Calculated properties

According to r2SCAN+rVV10, an N atom (in FN; bonded to F, and to 3 Cu of the surface) of reacted NF3 (split into FN (on Cu) and 2 × F (on Cu)) on pristine Cu(111) (surface coverage 1.14 nm⁻²) (remark: other products may be lower) has a bond distance R(N–F) of 1.41 Å, a shortest N(adsorbate)–Cu(surface) bond length of 1.88 Å, a N-Cu bond length to surface (max) of 1.89 Å and a Δz above the uppermost heavy atom of the adsorbate-free surface of 1.2 Å.